Simulation summary

| crystal | symmetry | case | theory | remark | result |
|---|---|---|---|---|---|
| BaAlGaSe4 | Ama2 | - | AM05 | - | hole mass (harmonic mean over directions) 0.677 m_e |
| trigonal Cr2SbTe6 | P-31m, no. 162 | - | PBEsol | not the ground state | elastic constant C13 33.23 GPa; elastic constant C33 57.43 GPa; elastic constant C44 13.43 GPa; largest spin moment on one atom 2.669 μB; Poisson's ratio (Hill average) 0.342; longitudinal speed of sound in a polycrystal 3.133 km/s |
| orthorhombic BaSrCdPBi(100) surface | Cmc2_1, no. 36 | t_film = 9.2 Å | r2SCAN | - | electron affinity 2.8 eV |
| trigonal MgCa2BaSi2O8 | P-3, no. 147 | Fe on the Si site (Fe_Si), substitution level 1/6 | r²SCAN+rVV10 | - | net spin moment of the cell 4 μB; largest spin moment on one atom 3.013 μB |